DFT results

SiO2 in a low-density amorphous state, one He atom by rev-vdW-DF2 on r²SCAN+rVV10 geometries (remark: not checked against measurements; the glass is a bond-switching model; in some cells what the saddle joins is unconfirmed, or the top is approximate, as no saddle converged) => median E_a for permeation (highest transition state on the easiest route through the glass vs. the free gas, n = 5 cells) -0.02 eV, migration barrier from the lowest-energy site to the highest saddle point on the most favorable path through the glass, median across 5 simulation cells 0.03 eV
porous organosilicate glass (SiCOH) with two methyl groups to three Si (modelled as Si27C18O45H54), one HF molecule, at one cell's bottleneck, centred 2.59 Å from the nearest atom of the undisturbed glass, closest contact H to O 2.27 Å by rev-vdW-DF2 on r²SCAN+rVV10 geometries (remark: not checked against measurements; the glass is a bond-switching model; a lower path may be missing) => E_TS − E_gas for permeation (TS: highest point of the easiest path through the glass, gas: free-gas reference state) -0.17 eV, bottleneck energy of the easiest diffusion path through the glass, relative to the most stable site 0.32 eV